Computed values

Within r²SCAN+rVV10, GeSc₄Te₃ (Cmmm, no. 65) is found to have a magnetic moment per atom of 0.00 μ_B/atom.
MnGeO₃ (manganese metagermanate) (C2/c, no. 15) was studied in r²SCAN+U, where its magnetic moment per atom equals 0.00 μ_B/atom.
Within r2SCAN, IO₇VZn₂ (Pc, no. 7) is found to have a magnetic moment per atom of 0.00 μ_B/atom.
Within r²SCAN+rVV10, CaCd4Te5 (I-4m2) is found to have a magnetic moment per atom of 0.00 μ_B/atom.
Within HSE06, ordered BaHf₀.₇₅Ti₀.₂₅O₃ (Amm2, no. 38) is found to have a magnetic moment per atom of 0.00 μ_B/atom.
YInO₃ (yttrium indium oxide) (Ibca, no. 73) was studied in r2SCAN, where its magnetic moment per atom equals 0.00 μ_B/atom.
La3AlSi2 (Pnma) was studied in r²SCAN+rVV10 (remark: the magnetic order is undecided), where its magnetic moment per atom equals 0.00 μ_B/atom.
Within r2SCAN, GaSb (gallium antimonide) (I4/mmm, no. 139) is found to have a magnetic moment per atom of 0.00 μ_B/atom.
AcCsNb₂O₇ (P4/mmm, no. 123) was studied in r2SCAN, where its magnetic moment per atom equals 0.00 μ_B/atom.
Within HSE06, LaYO₃ (lanthanum yttrium oxide) (Ibca, no. 73) is found to have a magnetic moment per atom of 0.00 μ_B/atom.
Within r2SCAN, HfLuN₂ (R-3m, no. 166) is found to have a magnetic moment per atom of 0.00 μ_B/atom.
Within r2SCAN, Na₄Sn (I4/m, no. 87) is found to have a magnetic moment per atom of 0.00 μ_B/atom.
Cl₆InV₂ (P-31m, no. 162) was studied in r2SCAN (remark: the magnetic order is undecided), where its magnetic moment per atom equals 0.56 μ_B/atom.
BaPbZn (P6₃/mmc, no. 194) was studied in r²SCAN+rVV10, where its magnetic moment per atom equals 0.00 μ_B/atom.
Within HSE06, O₁₉Sr₇W₄ (C2/m, no. 12) is found to have a magnetic moment per atom of 0.00 μ_B/atom.
Within r²SCAN+rVV10, BaBr₃Cs (R3c, no. 161) is found to have a magnetic moment per atom of 0.00 μ_B/atom.